PBEsol on HSE06 geometries run on GaAs, Ga-As pair (Ga_As–As_Ga), charge +1, spin 1/2, about Cs symmetry, nucleus: As with 4 Ga at 2.45 to 2.46 Å, 3.97 Å from the atom with the most spin, mean of 2 alike (remark: probably depends on the cell's size; sensitive to the k-mesh; rough, as it's sensitive to the k-mesh) finished: ⁷⁵As NQCC = -15.0 MHz